crystal, symmetry, case, functional, electron effective mass [m_0], experiment
alpha-Si3N4, P31c, "+1% biaxial strain in the (0001) plane, other dimensions held", GFN1-xTB (tight binding), 0.83, "Si3N4 (amorphous): electron mass = 0.5 m_e (film, approximate value)"
monoclinic Sn3Ge3N8, Pm, -, PBEsol, 0.16, -
orthorhombic NaLi3H4, Pmmm, +1.5% biaxial strain in the (100) plane, mBJ, 0.54, -
rhombohedral Mg2TiSiO6, R3, -3% uniaxial strain along [1-100], LDA, 2.13, -